{"compound": "α-CdP2(100) covered by cubic SrTiO3(110)", "method": "r2SCAN+rVV10", "work of separation [J/m2]": 0.823, "shortest nearest-neighbor distance across the interface [Å]": 2.22, "dipole potential step across the interface [eV]": -0.373}